Calculated properties

crystal	case	theory	remark	nuclear quadrupole coupling constant C_Q of ¹⁷O [MHz]
InGaZnO₄ in a low-density amorphous state at 5.24 g/cm³	O atom (bonded to 2 In and 1 Ga; to 3 In and 1 Ga without the defect; 3.05 Å from the defect) at an O vacancy (charge 0; the missing O was bonded to 1 In, 2 Ga and 1 Zn; nearest metals Zn at 1.7 Å, Ga at 1.8 Å, Ga at 1.9 Å, In at 2.5 Å and Zn at 3.7 Å)	HSE06 on r2SCAN geometries	such values missed their lab check; a learned potential made the glass; the sign means little, as η is near 1	4.60